Relaxed structures from a DFT study of Ar at the (10-12)[1-210] symmetric tilt grain boundary in hcp Ru

They can include metastable forms and reference structures, such as a clean host or a free molecule. Learned potentials proposed many of the starting structures, and made any amorphous part.

A slab (ArRu128), relaxed in r2SCAN with the first 24 atoms held:
129
Lattice="5.4082 6.3328 0 -5.4082 6.3328 0 0 0 37.48" pbc="T T F"
Ru -1.355 2.979 18.369
Ru 1.349 2.979 18.369
Ru -1.355 9.312 18.369
Ru 1.349 9.312 18.369
Ru -4.059 5.704 19.002
Ru -1.355 5.704 19.002
Ru 1.349 5.704 19.002
Ru 4.053 5.704 19.002
Ru -0.003 1.263 20.306
Ru -2.707 3.853 20.322
Ru -0.003 3.853 20.322
Ru 2.701 3.853 20.322
Ru -2.707 7.596 20.306
Ru -0.003 7.596 20.306
Ru 2.701 7.596 20.306
Ru -0.003 10.186 20.322
Ru -4.059 5.711 21.623
Ru -1.355 5.711 21.623
Ru 1.349 5.712 21.623
Ru 4.053 5.711 21.623
Ru -1.355 2.977 22.276
Ru 1.349 2.977 22.276
Ru -1.355 9.31 22.276
Ru 1.349 9.31 22.276
Ru -4.058 6.784 6.492
Ru -1.354 6.784 6.492
Ru 1.35 6.784 6.492
Ru 4.054 6.784 6.492
Ru 0 2.438 7.447
Ru -2.704 8.77 7.447
Ru 0 8.77 7.447
Ru 2.704 8.77 7.447
Ru -2.705 5.084 7.916
Ru -0.001 5.085 7.916
Ru 2.703 5.084 7.916
Ru -0.001 11.417 7.916
Ru -4.057 7.07 8.952
Ru -1.353 7.07 8.952
Ru 1.351 7.07 8.952
Ru 4.055 7.07 8.952
Ru -1.353 3.334 9.516
Ru 1.352 3.334 9.516
Ru -1.353 9.667 9.516
Ru 1.352 9.667 9.516
Ru -2.705 5.328 10.547
Ru -0.001 5.328 10.547
Ru 2.703 5.328 10.547
Ru -0.001 11.661 10.547
Ru -0.001 1.597 11.076
Ru -2.705 7.93 11.076
Ru -0.001 7.93 11.076
Ru 2.703 7.93 11.076
Ru -1.354 3.614 12.141
Ru 1.351 3.614 12.141
Ru -1.354 9.947 12.141
Ru 1.351 9.947 12.141
Ru -4.058 6.196 12.646
Ru -1.354 6.196 12.646
Ru 1.351 6.196 12.646
Ru 4.055 6.196 12.646
Ru -0.002 1.873 13.7
Ru -2.706 8.205 13.7
Ru -0.002 8.205 13.7
Ru 2.702 8.205 13.7
Ru -2.706 4.467 14.235
Ru -0.002 4.467 14.235
Ru 2.702 4.467 14.235
Ru -0.002 10.8 14.235
Ru -4.059 6.483 15.286
Ru -1.354 6.483 15.286
Ru 1.35 6.483 15.286
Ru 4.054 6.483 15.286
Ru -1.354 2.739 15.787
Ru 1.35 2.739 15.787
Ru -1.354 9.072 15.787
Ru 1.35 9.072 15.787
Ru -2.706 4.73 16.863
Ru -0.002 4.73 16.863
Ru 2.702 4.73 16.863
Ru -0.002 11.063 16.863
Ru -0.003 0.981 17.398
Ru -2.707 7.313 17.398
Ru -0.003 7.313 17.398
Ru 2.701 7.313 17.398
Ru -0.003 0.98 23.232
Ru -2.707 7.313 23.232
Ru -0.003 7.313 23.232
Ru 2.701 7.313 23.232
Ru -2.706 4.73 23.766
Ru -0.002 4.73 23.766
Ru 2.702 4.73 23.766
Ru -0.002 11.063 23.766
Ru -1.354 2.742 24.86
Ru 1.35 2.743 24.86
Ru -1.355 9.075 24.86
Ru 1.35 9.075 24.86
Ru -4.058 6.49 25.331
Ru -1.354 6.49 25.331
Ru 1.35 6.491 25.33
Ru 4.054 6.49 25.331
Ru -2.706 4.472 26.396
Ru -0.002 4.472 26.396
Ru 2.701 4.472 26.396
Ru -0.002 10.805 26.396
Ru -0.002 1.861 26.944
Ru -2.706 8.194 26.944
Ru -0.001 8.194 26.942
Ru 2.702 8.194 26.942
Ru -4.057 6.204 27.968
Ru -1.353 6.204 27.969
Ru 1.351 6.203 27.969
Ru 4.055 6.204 27.969
Ru -1.355 3.609 28.524
Ru 1.35 3.606 28.528
Ru -1.355 9.942 28.524
Ru 1.349 9.941 28.524
Ru -0.004 1.621 29.575
Ru -2.704 7.954 29.575
Ru -0.002 7.954 29.576
Ru 2.702 7.954 29.576
Ru -2.705 5.313 30.031
Ru -0.001 5.313 30.032
Ru 2.704 5.313 30.032
Ru -0.001 11.646 30.031
Ru -1.358 3.327 30.983
Ru 1.35 3.325 30.992
Ru -1.35 9.66 30.983
Ru 1.35 9.659 30.984
Ar 1.356 2.325 34.018

A slab (ArRu128), relaxed in r2SCAN with the first 24 atoms held:
129
Lattice="5.4082 6.3328 0 -5.4082 6.3328 0 0 0 37.48" pbc="T T F"
Ru -1.355 2.979 18.369
Ru 1.349 2.979 18.369
Ru -1.355 9.312 18.369
Ru 1.349 9.312 18.369
Ru -4.059 5.704 19.002
Ru -1.355 5.704 19.002
Ru 1.349 5.704 19.002
Ru 4.053 5.704 19.002
Ru -0.003 1.263 20.306
Ru -2.707 3.853 20.322
Ru -0.003 3.853 20.322
Ru 2.701 3.853 20.322
Ru -2.707 7.596 20.306
Ru -0.003 7.596 20.306
Ru 2.701 7.596 20.306
Ru -0.003 10.186 20.322
Ru -4.059 5.711 21.623
Ru -1.355 5.711 21.623
Ru 1.349 5.712 21.623
Ru 4.053 5.711 21.623
Ru -1.355 2.977 22.276
Ru 1.349 2.977 22.276
Ru -1.355 9.31 22.276
Ru 1.349 9.31 22.276
Ru -4.058 6.784 6.492
Ru -1.354 6.784 6.492
Ru 1.35 6.784 6.492
Ru 4.054 6.784 6.492
Ru 0 2.438 7.447
Ru -2.704 8.77 7.447
Ru 0 8.77 7.447
Ru 2.704 8.77 7.447
Ru -2.705 5.085 7.916
Ru -0.001 5.085 7.916
Ru 2.703 5.085 7.916
Ru -0.001 11.417 7.916
Ru -4.057 7.07 8.952
Ru -1.353 7.07 8.952
Ru 1.351 7.07 8.952
Ru 4.055 7.07 8.952
Ru -1.353 3.334 9.516
Ru 1.351 3.334 9.516
Ru -1.353 9.667 9.516
Ru 1.351 9.667 9.516
Ru -2.705 5.328 10.547
Ru -0.001 5.329 10.547
Ru 2.703 5.328 10.547
Ru -0.001 11.661 10.547
Ru -0.001 1.597 11.076
Ru -2.705 7.93 11.076
Ru -0.001 7.93 11.076
Ru 2.703 7.93 11.076
Ru -1.354 3.614 12.141
Ru 1.35 3.614 12.141
Ru -1.354 9.947 12.141
Ru 1.35 9.947 12.141
Ru -4.058 6.196 12.646
Ru -1.354 6.196 12.646
Ru 1.351 6.196 12.646
Ru 4.055 6.196 12.646
Ru -0.002 1.873 13.7
Ru -2.706 8.205 13.7
Ru -0.002 8.205 13.7
Ru 2.702 8.205 13.7
Ru -2.706 4.467 14.235
Ru -0.002 4.468 14.235
Ru 2.702 4.467 14.235
Ru -0.002 10.8 14.235
Ru -4.059 6.483 15.286
Ru -1.355 6.483 15.286
Ru 1.349 6.483 15.286
Ru 4.054 6.483 15.286
Ru -1.354 2.739 15.787
Ru 1.35 2.739 15.787
Ru -1.354 9.072 15.787
Ru 1.35 9.072 15.787
Ru -2.706 4.73 16.863
Ru -0.002 4.73 16.863
Ru 2.702 4.73 16.863
Ru -0.002 11.063 16.863
Ru -0.003 0.981 17.398
Ru -2.707 7.313 17.398
Ru -0.003 7.313 17.398
Ru 2.701 7.313 17.398
Ru -0.003 0.98 23.232
Ru -2.707 7.313 23.232
Ru -0.003 7.313 23.232
Ru 2.701 7.313 23.232
Ru -2.706 4.73 23.766
Ru -0.002 4.73 23.766
Ru 2.702 4.73 23.766
Ru -0.002 11.063 23.766
Ru -1.354 2.742 24.86
Ru 1.35 2.743 24.86
Ru -1.355 9.075 24.86
Ru 1.35 9.075 24.86
Ru -4.058 6.49 25.33
Ru -1.354 6.49 25.33
Ru 1.35 6.491 25.33
Ru 4.054 6.49 25.33
Ru -2.707 4.472 26.396
Ru -0.002 4.472 26.396
Ru 2.701 4.472 26.396
Ru -0.002 10.805 26.396
Ru -0.002 1.861 26.944
Ru -2.706 8.193 26.944
Ru -0.001 8.193 26.942
Ru 2.702 8.193 26.942
Ru -4.057 6.204 27.968
Ru -1.353 6.204 27.969
Ru 1.351 6.203 27.97
Ru 4.055 6.204 27.969
Ru -1.355 3.609 28.524
Ru 1.349 3.605 28.527
Ru -1.355 9.941 28.524
Ru 1.349 9.941 28.524
Ru -0.004 1.62 29.575
Ru -2.705 7.953 29.575
Ru -0.002 7.954 29.576
Ru 2.702 7.954 29.576
Ru -2.705 5.313 30.031
Ru -0.001 5.312 30.032
Ru 2.704 5.312 30.032
Ru -0.001 11.646 30.031
Ru -1.358 3.327 30.983
Ru 1.35 3.324 30.992
Ru -1.35 9.66 30.983
Ru 1.35 9.658 30.984
Ar 1.346 2.119 33.953

A slab (ArRu128), relaxed in r2SCAN with the first 24 atoms held:
129
Lattice="5.4082 6.3328 0 -5.4082 6.3328 0 0 0 37.48" pbc="T T F"
Ru -1.355 2.979 18.369
Ru 1.349 2.979 18.369
Ru -1.355 9.312 18.369
Ru 1.349 9.312 18.369
Ru -4.059 5.704 19.002
Ru -1.355 5.704 19.002
Ru 1.349 5.704 19.002
Ru 4.053 5.704 19.002
Ru -0.003 1.263 20.306
Ru -2.707 3.853 20.322
Ru -0.003 3.853 20.322
Ru 2.701 3.853 20.322
Ru -2.707 7.596 20.306
Ru -0.003 7.596 20.306
Ru 2.701 7.596 20.306
Ru -0.003 10.186 20.322
Ru -4.059 5.711 21.623
Ru -1.355 5.711 21.623
Ru 1.349 5.712 21.623
Ru 4.053 5.711 21.623
Ru -1.355 2.977 22.276
Ru 1.349 2.977 22.276
Ru -1.355 9.31 22.276
Ru 1.349 9.31 22.276
Ru -4.058 6.784 6.492
Ru -1.354 6.784 6.492
Ru 1.35 6.784 6.492
Ru 4.054 6.784 6.492
Ru 0 2.438 7.447
Ru -2.704 8.77 7.447
Ru 0 8.77 7.447
Ru 2.704 8.77 7.447
Ru -2.705 5.084 7.916
Ru -0.001 5.085 7.916
Ru 2.703 5.084 7.916
Ru -0.001 11.417 7.916
Ru -4.057 7.07 8.952
Ru -1.353 7.07 8.952
Ru 1.351 7.07 8.952
Ru 4.055 7.07 8.952
Ru -1.353 3.334 9.516
Ru 1.351 3.334 9.516
Ru -1.353 9.667 9.516
Ru 1.351 9.667 9.516
Ru -2.705 5.328 10.547
Ru -0.001 5.328 10.547
Ru 2.703 5.328 10.547
Ru -0.001 11.661 10.547
Ru -0.001 1.597 11.076
Ru -2.705 7.93 11.076
Ru -0.001 7.93 11.076
Ru 2.703 7.93 11.076
Ru -1.354 3.614 12.141
Ru 1.35 3.614 12.141
Ru -1.354 9.947 12.141
Ru 1.35 9.947 12.141
Ru -4.058 6.196 12.646
Ru -1.354 6.196 12.646
Ru 1.351 6.196 12.646
Ru 4.055 6.196 12.646
Ru -0.002 1.873 13.7
Ru -2.706 8.205 13.7
Ru -0.002 8.205 13.7
Ru 2.702 8.205 13.7
Ru -2.706 4.467 14.235
Ru -0.002 4.467 14.235
Ru 2.702 4.467 14.235
Ru -0.002 10.8 14.235
Ru -4.059 6.483 15.286
Ru -1.354 6.483 15.286
Ru 1.349 6.483 15.286
Ru 4.054 6.483 15.286
Ru -1.354 2.739 15.787
Ru 1.35 2.739 15.787
Ru -1.354 9.072 15.787
Ru 1.35 9.072 15.787
Ru -2.706 4.73 16.863
Ru -0.002 4.73 16.863
Ru 2.702 4.73 16.863
Ru -0.002 11.063 16.863
Ru -0.003 0.981 17.398
Ru -2.707 7.313 17.398
Ru -0.003 7.313 17.398
Ru 2.701 7.313 17.398
Ru -0.003 0.98 23.232
Ru -2.707 7.313 23.232
Ru -0.003 7.313 23.232
Ru 2.701 7.313 23.232
Ru -2.706 4.73 23.766
Ru -0.002 4.73 23.766
Ru 2.702 4.73 23.766
Ru -0.002 11.063 23.767
Ru -1.354 2.742 24.86
Ru 1.35 2.742 24.86
Ru -1.354 9.075 24.86
Ru 1.349 9.075 24.86
Ru -4.058 6.49 25.33
Ru -1.354 6.49 25.33
Ru 1.35 6.49 25.33
Ru 4.054 6.49 25.33
Ru -2.707 4.472 26.396
Ru -0.002 4.472 26.396
Ru 2.702 4.472 26.396
Ru -0.003 10.805 26.396
Ru -0.002 1.86 26.942
Ru -2.706 8.193 26.944
Ru -0.002 8.193 26.944
Ru 2.703 8.193 26.942
Ru -4.058 6.204 27.968
Ru -1.353 6.204 27.968
Ru 1.351 6.204 27.968
Ru 4.055 6.203 27.97
Ru -1.355 3.608 28.524
Ru 1.349 3.608 28.524
Ru -1.355 9.938 28.527
Ru 1.349 9.941 28.524
Ru -0.002 1.621 29.576
Ru -2.708 7.953 29.574
Ru -0.001 7.953 29.575
Ru 2.702 7.954 29.576
Ru -2.705 5.313 30.031
Ru -0.001 5.313 30.031
Ru 2.703 5.312 30.032
Ru -0.001 11.645 30.032
Ru -1.354 3.325 30.984
Ru 1.346 3.327 30.983
Ru -1.354 9.657 30.992
Ru 1.354 9.659 30.983
Ar -1.369 8.397 33.941
